Within GGA-PBEsol, TaZrScO₆ (P4₂nm) is found to have an elastic Debye temperature θD of 566.4 K.

Within BLYP, CuRh (I4₁/amd) is found to have a ΔEf of 0.07 eV per atom.

ZrTiGe (I4/mmm) (using the TiVGe cell parameters) was studied in GGA-PBEsol, where its bulk resistivity × MFP, c direction equals 17.86 10⁻¹⁶ Ω m².

Pd₃Hf (Pm-3m) was studied in HSE, where its theoretical bandgap equals 0.00 eV.